Simulation summary

When AgCu (Pm$\bar{3}$m, #221) is calculated with HSE06 (remark: doubtful: it includes the strain energy of another functional's geometry), the formation energy per atom is 0.10 eV atom⁻¹.
We ran HSE06 on Sn$_{2}$Ge$_{2}$Te$_{3}$Se$_{5}$ (P1, #1) (remark: doubtful: it includes the strain energy of another functional's geometry) and found that its formation energy per atom is -0.22 eV atom⁻¹.
We ran vdW-DF2 on Ag$_{2}$Ru$_{5}$ (I4/mmm, #139) (remark: doubtful: it includes the strain energy of another functional's geometry) and found that its formation energy per atom is 0.34 eV atom⁻¹.
When PdCu$_{3}$ (Cmcm, #63) is calculated with r2SCAN, the formation energy per atom is -0.06 eV atom⁻¹.
We ran OFR2 on CaYS$_{2}$ (R$\bar{3}$m, #166) and found that its formation energy per atom is -2.24 eV atom⁻¹.
When Y$_{3}$AuAg$_{2}$ (P$\bar{3}$m1, #164) is calculated with PBEsol, the formation energy per atom is -0.53 eV atom⁻¹.
When Sr$_{2}$Hg$_{4}$AlInSi$_{2}$ (C2, #5) is calculated with LDA (remark: doubtful: it includes the strain energy of another functional's geometry), the formation energy per atom is -0.35 eV atom⁻¹.
When MgYAu2Ga2 (P-3m1) is calculated with PET-OMat-S (machine-learned potential), the formation energy per atom is -0.64 eV atom⁻¹.
We ran PBEsol on TiMnIrSn (F$\bar{4}$3m, #216) and found that its formation energy per atom is -0.43 eV atom⁻¹.
When Hf$_{3}$ZrC$_{4}$ (I4/mmm, #139) is calculated with LDA (remark: doubtful: it includes the strain energy of another functional's geometry), the formation energy per atom is -1.04 eV atom⁻¹.
When LaPdZnGe$_{2}$ (I$\bar{4}$m2, #119) is calculated with HSE06, the formation energy per atom is -0.84 eV atom⁻¹.
When Zr4TiAg (P4/mmm) is calculated with optB88-vdW, the formation energy per atom is -0.02 eV atom⁻¹.